{"compound": "Re2NiRu", "space_group": "Cmcm", "method": "DFT (r2SCAN)", "bulk elastic modulus [GPa]": 349}
{"compound": "Pb2GeSiO6", "space_group": "R3", "method": "r2SCAN+rVV10", "bulk elastic modulus [GPa]": 49}
{"compound": "hexagonal titanium(II) oxide", "space_group": "P-62m", "method": "DFT (r2SCAN)", "bulk elastic modulus [GPa]": 234}
{"compound": "WC-type vanadium(III) nitride", "method": "DFT (r2SCAN)", "bulk elastic modulus [GPa]": 358, "measured": "VN (B1, Fm-3m): bulk modulus = 268 GPa (film on MgO substrate)"}
{"compound": "2H delafossite silver cobaltite", "method": "r2SCAN+U", "bulk elastic modulus [GPa]": 188}
{"compound": "cubic V3P", "space_group": "Pm-3n", "method": "DFT (PBE)", "bulk elastic modulus [GPa]": 212}
{"compound": "hexagonal common salt", "space_group": "P6_3/mmc", "method": "DFT (PBE)", "bulk elastic modulus [GPa]": 19, "measured": "NaCl (Fm-3m): bulk modulus = 24.9 GPa (single crystal, adiabatic, ultrasonic)"}
{"compound": "tetragonal ZnCu2Ni", "space_group": "P4/mmm", "method": "DFT (PBE)", "bulk elastic modulus [GPa]": 145}